- a free-standing (101) film of 6 cation layers cut from tetragonal (P42/nmc) HfO2, indexed on a 3.6 × 3.6 × 5.2 Å cell, bare, doped with 1 Ca for Hf and 1 O vacancy per 45 Å² cell, dopants in the second cation layer: LDA on r2SCAN+rVV10 geometries (remark: not checked against measurements; the doped film is only metastable) solution energy (taking up rock-salt CaO and giving off monoclinic HfO2) -0.780 eV per Ca, Δ(E_vac,near − E_vac,far) on doping (faces near to and far from the dopants) -0.81 eV